Calculations on a superlattice of alternating (110) layers of perovskite BaTiO₃ and CaTiO₃ (1 and 1 cation planes in turn, stress-free, space group Amm2, pseudocubic axes a ≤ b) with PBEsol on r2SCAN+rVV10 geometries (remark: not checked against measurements; functionals give different forms of the perovskite cell) yield a mean Ba Born charge Z* parallel to a of 2.49 e, a mean barium dynamical effective charge along the b axis of 3.07 e, an average Born effective charge of Ba along the c axis of 2.73 e, a mean Ca Born charge Z* parallel to a of 2.60 e, a mean calcium dynamical effective charge along the b axis of 2.65 e and an average Born effective charge of Ca along the c axis of 2.48 e.